Simulation summary

rigid-ion Morse (force field) gives BaO₆SrTi₂ (P4/mmm, no. 123) (under +1.5% shear between [110] and [001]) an E(ε) − E(0) of 1.105 meV/atom and a shearing stress of 1.897 GPa.
DFT (PBEsol) predicts that a sheet of HfSe₂Te₂Zr (+3% equibiaxial in-plane strain) has an E(ε) − E(0) of 13.97 meV/atom and a mean in-plane stress (σ_xx + σ_yy)/2 (negative in compression) of 1.775 N/m.